Computed values

Calculations on CoNb3S6 (space group P6322) with r²SCAN (remark: without LO-TO splitting) yield a top zone-centre optical mode of 417 1/cm.
With r²SCAN, we obtain for Mn3Ni2 (space group P4/mmm) (remark: without LO-TO splitting) a top zone-centre optical mode of 271 1/cm.
With r2SCAN+rVV10, we obtain for Ba2SnS4 (space group P21/c) (remark: without LO-TO splitting) a top zone-centre optical mode of 382 1/cm.
With r²SCAN, we obtain for Cs3NpO4(OH)2·3H2O (space group C2/c) (remark: without LO-TO splitting) a top zone-centre optical mode of 3713 1/cm.